Computed values

r2SCAN meta-GGA predicts that a Zn atom (neighbours O at 1.86, 1.97, 2.01 and 2.06 Å; H at 1.85 Å; nearest metal Zn at 2.81 Å; 1.85 Å from the defect) at interstitial H (charge 0; as H on metal; nearest metals Zn at 1.9 Å, In at 2.7 Å, Ga at 2.9 Å, Ga at 3.2 Å and In at 3.2 Å) in InGaZnO$_4$ in the amorphous state (remark: a learned potential made the glass; the structure isn't a minimum in HSE06; the isotropic part lacks core polarization; this form is never the stable one in HSE06) has an isotropic ⁶⁷Zn hyperfine coupling of -65.4 MHz, a principal ⁶⁷Zn hyperfine value (smallest in size) of -50.8 MHz, a principal ⁶⁷Zn hyperfine value (middle in size) of -65.6 MHz and a principal ⁶⁷Zn hyperfine value (largest in size) of -79.8 MHz.